Calculated properties

formula & space group & system & functional & remark & result \\
\hline
otherwise H-terminated Si(111) & - & reaction SiHCl3(g) → SiCl3* + H* (dissociative adsorption) at two neighbouring top atoms (bare Si and bare Si), surface supercell of 1.15 nm² & transition-state theory on r²SCAN+rVV10 & this method missed its lab check on barriers & lg(r/s⁻¹) per free surface site, gas → TS, 1 Torr, 400 °C 2.4; lg(r/s⁻¹) per free surface site, gas → TS, 1 Torr, 600 °C 2.4; lg(r/s⁻¹) per free surface site, gas → TS, 1 Torr, 800 °C 2.4; lg(r/s⁻¹) per free surface site, gas → TS, 1 Torr, 1000 °C 2.4; log k (base 10, s⁻¹) referenced to the adsorbed state, T = 400 °C 11.1; log k (base 10, s⁻¹) referenced to the adsorbed state, T = 600 °C 11.4 \\
bcc Mo Σ5 (001) twist grain boundary containing Ru & - & Γ = 1/0.99 atoms/nm² & DFT (PBEsol) & only its sign in r2SCAN was checked against measurements & Rice-Wang change in work of separation per solute atom, solute at its most stable site on either fracture surface (negative if embrittling) 0.05 eV \\
c-Si (Fd-3m) at a substitutional Ga doping level of 3.9×10²⁰ cm⁻³ (atomic fraction 0.781%) & - & periodic dopants in the neutral charge state, lattice vectors of the r2SCAN-relaxed undoped host, spin-orbit effects omitted & TASK on r²SCAN geometries & not checked against measurements & change in VBM energy due to doping, with the host atom cores as reference 0.090 eV; valence-band-edge spectral weight after doping 94 %; Ga character at the top of the valence band 3.9 %; shift of the conduction band minimum on doping, referenced to the host atomic cores 0.032 eV; spectral weight retained by the conduction band edge 99 %; fraction of the conduction band edge state on gallium 0.6 % \\
amorphous InGaZnO4 quenched at 3 K/ps & - & O atom (bonded to 2 Ga and 1 Zn; 3.44 Å from the defect) at interstitial H (charge +1; as a hydroxyl; nearest metals Zn at 2.3 Å, In at 2.7 Å, In at 2.7 Å, In at 2.8 Å and Zn at 3.0 Å) & DFT (r2SCAN) & not checked against measurements; a learned potential made the glass; without the cell's charged background, about 0.2 eV higher per unit of positive charge; with the core hole its sign may differ & O 1s XPS binding energy shift (initial-state approximation) referenced to the mean of all O sites in the defect-free film 0.33 eV; initial-state O 1s core-level shift (CLS) from the same atom's binding energy in the pristine structure 0.47 eV \\
monoclinic HfO2 & P21/c & interstitial H next to interstitial O, charge 0, spin 1/2, about C1 symmetry, nucleus: O with 3 Hf at 2.03 to 2.11 Å, 2.35 Å from the atom with the most spin & hybrid DFT (HSE06) & this charge is never the stable one & integrated p spin density inside the atomic PAW sphere 0.065 electrons \\
amorphous In-Ga-Zn oxide (In:Ga:Zn = 1:3:2) & - & Zn atom (bonded to 4 O; to 5 O without the defect; 2.31 Å from the defect) at an O vacancy holding two H (charge +2; as one H on metal and a hydroxyl; the missing O was bonded to 1 In, 1 Ga and 2 Zn; nearest metals Ga at 1.7 Å, Zn at 2.1 Å, Zn at 2.3 Å, In at 2.8 Å and Ga at 3.5 Å) & LAK on r²SCAN geometries & such values missed their lab check; a learned potential made the glass & ⁶⁷Zn quadrupolar coupling constant C_Q 27.2 MHz \\
hydrogenated amorphous silicon carbonitride (SiCN:H) with 39% H (modelled as Si36N22C28H54) & - & reaction Si-CH3 + HF → Si-F + CH4 of one molecule with one Si-CH3 bond, at one 1.87 Å bond picked for a low transition state, with the attacked Si bonded to 2 N and 2 C, and the leaving C to 3 H and 1 Si at angles of 110°, 111° and 113° to the bond & transition-state theory on r²SCAN+rVV10 & not checked against measurements; the glass is a bond-switching model; other bonds change too; may be several orders of magnitude too high; no tunnelling or back reaction & log10 rate coefficient (s⁻¹, molecule already at the bond, 25 °C) -17.2; log₁₀ k_eff (effective rate per bond in s⁻¹, equilibrium with 1 bar gas, 25 °C) -17.2 \\
Ru & P63/mmc, No. 194 & jump of one solute Sn atom into a neighboring Ru vacancy, jump vector (0.33, 0.67, 0.5) in fractional coordinates, jump length 2.64 Å & DFT (r2SCAN) & not checked against measurements & migration energy Em 0.89 eV \\
reaction Al(N(CH3)2)Cl* → AlCl* + N(CH3)2* on Al-terminated θ-CuAl2(001) & - & - & rev-vdW-DF2 & the surface itself rearranges & dTS(Al-N), breaking bond 3.31 angstrom; ν_imag of the transition state (magnitude, slab frozen) 75 cm-1; net adsorbate charge at the transition state from Bader analysis -0.58 e; ZPE correction to the forward barrier -0.06 eV \\
a-In-Ga-O (cation ratio In:Ga = 1:1) & - & O atom (neighbours Ga at 1.83 Å (which has 4 O), Ga at 1.87 Å (4 O), In at 2.09 Å (5 O)), melt-quench model no. 3, without defects, 1 eV smearing, energy calibration from the experimental ZnO peak position & LAK with a full core hole on r²SCAN geometries & not checked against measurements; a learned potential made the glass & O K-edge XANES peak height (absolute cross section, peak 1 of 3) 1.14 Mb; cross section at the 2nd of 3 maxima in the O K-edge NEXAFS 1.29 Mb; O K-edge XAS peak height (absolute cross section, 3rd of 3 peaks) 0.34 Mb \\
antipolar o-Hf0.5Zr0.5O2 (Pbca) with Ge substituted at 6.25% of the cation sites & - & on a (111) polar-phase template at -3% epitaxial strain, in its own energetically favored orientation, one Hf15Zr15Ge2O64 quasirandom configuration & r²SCAN+rVV10 & not checked against measurements & pseudocubic short-axis length 4.955 angstrom; second-longest pseudocubic lattice parameter 5.001 angstrom; long-axis lattice parameter of the pseudocubic cell 5.179 angstrom \\
charge-compensated La/Al co-doped polar orthorhombic HfO2 (Pca2_1) with La on 6.25% and Al on 6.25% of cation sites and vacancies on 3.12% of O sites & - & fully relaxed, single Hf28La2Al2O62 SQS & DFT (r2SCAN) & not checked against measurements; the polar phase is strongly distorted & a-axis lattice constant 5.270 angstrom; lattice constant b 5.052 angstrom; c 5.099 angstrom \\
fluorine-passivated β-Ga2O3(010) with 11.6 fluorine atoms per nm² & - & reaction Ga* + F* + Htfac(g) → Ga(tfac)* + HF(g) (tfac = trifluoroacetylacetonate) at a top Ga atom (originally bonded to 3 F and 2 O), cell area 1.37 nm² & r²SCAN+rVV10 & not checked against measurements; a state may be metastable; the surface is metastable, as it has a lower form & ligand-uptake reaction energy -0.88 eV \\
the reaction CH2CCC* → CH2C* + C2* on Ni/Si-terminated NiSi(111) precovered with 13.0 Si per nm² & - & 1.16 nm² cell & r²SCAN+rVV10//rev-vdW-DF2 & the same calculation in rev-vdW-DF2 missed its lab check on clean surfaces' barriers; the clean surface was searched harder than the layer & change in transition-state energy from the clean surface, with both energies relative to the gas 0.79 eV \\
OH-terminated α-cristobalite SiO2(101), 4.9 single SiOH/nm² & - & reaction O-SiCl3* + NH3 → O-SiCl2(NH2)* + HCl (co-reactant's ligand exchange; following O-H* + SiCl4 → O-SiCl3* + HCl; the grafted Si is bonded to one O of the surface), surface supercell of 1.63 nm² & r²SCAN+rVV10 & not checked against measurements; that state lies past the path's highest saddle & adsorption energy prior to reaction, negative for binding -0.74 eV \\
Ti(OiPr)4 adsorbed on Si0.5Ge0.5(100)-(2×1), with one H on each dimer atom & - & adsorbed without dissociation, 0.41/nm² & r²SCAN+rVV10 in VASP & not checked against measurements; one random arrangement of the alloy & energy of adsorption, negative when adsorption is favorable -0.79 eV \\